When an O atom (neighbours In at 2.06 Å (which has 5 O), In at 2.15 Å (6 O), In at 2.20 Å (6 O), In at 2.36 Å (6 O)) in amorphous indium-gallium oxide (2:1 In:Ga) (no defects, quench #3, broadening = 1 eV, energy calibrated to expt. ZnO peak) is calculated with r2SCAN with half a core hole (remark: not checked against measurements; a learned potential made the glass), the maximum cross-section σ_max of the 1st of 3 O K-edge absorption peaks is 1.11 Mb, the O K-edge XANES peak height (absolute cross section, 2nd of 3 peaks) is 0.75 Mb and the O K-edge absorption cross section at the 3rd of 3 peaks is 0.98 Mb.
We ran r2SCAN with a full core hole on an O atom (neighbours Zn at 1.95 Å (which has 4 O), Zn at 1.97 Å (4 O), Zn at 2.00 Å (4 O), Zn at 2.14 Å (4 O)) in amorphous gallium-zinc oxide (1:5 Ga:Zn) (no defects, quench #5, broadening = 1 eV, energy calibrated to expt. ZnO peak) (remark: not checked against measurements; a learned potential made the glass) and found that its maximum cross-section σ_max of the 1st of 4 O K-edge absorption peaks is 1.01 Mb, its O K-edge XANES peak height (absolute cross section, 2nd of 4 peaks) is 0.87 Mb, its O K-edge absorption cross section at the 3rd of 4 peaks is 0.59 Mb and its oxygen K-edge X-ray absorption cross section at peak 4 of 4 is 0.57 Mb.
We ran LAK with a full core hole on r2SCAN geometries on the mean spectrum of 8 random O atoms in amorphous indium-zinc oxide (2:1 In:Zn) (no defects, quench #4, broadening = 1 eV, energy calibrated to expt. ZnO peak) (remark: not checked against measurements; a learned potential made the glass) and found that its maximum cross-section σ_max of the 1st of 2 O K-edge absorption peaks is 1.03 Mb and its O K-edge XANES peak height (absolute cross section, 2nd of 2 peaks) is 0.70 Mb.
We ran r2SCAN with a full core hole on an O atom (neighbours Ga at 1.79 Å (which has 4 O), Ga at 1.85 Å (5 O), Zn at 1.98 Å (4 O)) in underdense amorphous InGaZnO₄ of density 5.53 g/cm³ (no defects, quench #8, broadening = 1 eV, energy calibrated to expt. ZnO peak) (remark: not checked against measurements; a learned potential made the glass) and found that its maximum cross-section σ_max of the 1st of 3 O K-edge absorption peaks is 1.02 Mb, its O K-edge XANES peak height (absolute cross section, 2nd of 3 peaks) is 1.05 Mb and its O K-edge absorption cross section at the 3rd of 3 peaks is 0.44 Mb.
We ran LAK with a full core hole on r2SCAN geometries on an O atom (neighbours Zn at 1.96 Å (which has 4 O), Zn at 2.00 Å (5 O), In at 2.16 Å (6 O), In at 2.18 Å (6 O)) in amorphous In-Zn oxide (In:Zn = 1:5) (defect-free, quenched sample 1, 1 eV broadening, energy scale calibrated to ZnO's measured peak) (remark: not checked against measurements; a learned potential made the glass) and found that its maximum cross-section σ_max of the 1st of 2 O K-edge absorption peaks is 0.78 Mb and its O K-edge XANES peak height (absolute cross section, 2nd of 2 peaks) is 0.87 Mb.
When an O atom (neighbours Ga at 1.83 Å (which has 4 O), Ga at 1.87 Å (4 O), Ga at 2.04 Å (5 O)) in amorphous gallium-zinc oxide (2:1 Ga:Zn) (no defects, quench #1, broadening = 1 eV, energy calibrated to expt. ZnO peak) is calculated with LAK with a full core hole on r2SCAN geometries (remark: not checked against measurements; a learned potential made the glass), the maximum cross-section σ_max of the 1st of 2 O K-edge absorption peaks is 0.88 Mb and the O K-edge XANES peak height (absolute cross section, 2nd of 2 peaks) is 0.98 Mb.
We ran LAK with a full core hole on r2SCAN geometries on an O atom (neighbours Ga at 1.94 Å (which has 5 O), Zn at 1.99 Å (4 O), In at 2.15 Å (6 O)) in amorphous oxide with a metal composition of In:Ga:Zn = 2:3:1 (no defects, quench #5, broadening = 1 eV, energy calibrated to expt. ZnO peak) (remark: not checked against measurements; a learned potential made the glass) and found that its maximum cross-section σ_max of the 1st of 2 O K-edge absorption peaks is 0.86 Mb and its O K-edge XANES peak height (absolute cross section, 2nd of 2 peaks) is 0.73 Mb.